crystal	space group	functional	vt (polycrystal) [km s⁻¹]	Debye temperature ΘD from the average sound velocity [K]
Ta2W4C5N	Cm	PET-OMat-S (machine-learned potential)	3.936	586.6
Sc₃InAlGaN₆	Cm, #8	DFT (PBEsol)	4.786	718.8